bare Ru(0001) surface, surface Ru atom (bonded to 9 Ru, and to N of the adsorbate; 0.1 Å above the adsorbate-free surface's top heavy atom; one of 4 alike) beside reacted Sn(NMe2)4 (split into C6H18N3Sn (on Ru) and C2H6N (on Ru)), surface coverage 0.99 nm⁻² / RPBE ΔSCF on r2SCAN+rVV10 geometries (remark: its lab check passed, but had no case like this; other products may be lower) / Ru 3d5/2 core-electron binding energy (CEBE) from EF on a scale anchored to one measured line 279.80 eV / Ru 3d5/2 binding energy shift relative to the substrate peak -0.20 eV